{"formula": "IrO(Se2O5)(SeO3)", "sg": "Cc", "xc": "r2SCAN+rVV10 shifted to the HSE06 gap", "zero-frequency electronic refractive index": 3.10, "high-frequency dielectric constant": 9.59, "RI at 589 nm": 2.36, "double refraction at long wavelengths": 0.851, "double refraction for 589 nm light": 1.009, "direct absorption onset at α = 1 μm⁻¹ [eV]": 1.07}